First-principles data

[rVV10] HfTe [P4/nmm], Mo_Hf defect, on 1 of 16 sublattice sites: N(E) within ~0.4 eV of EF = 0.609 states/eV per atom
[HSE06] Ag5MgSr [I-4m2], V_Ag (q = 0) defect (11-fold site), simulation box of 28 atoms: N(E) within ~0.4 eV of EF = 0.324 states/eV per atom